PuSn (space group Fm-3m) by MS1 (remark: not the ground state) -> cell volume per atom 29.7 Å³/atom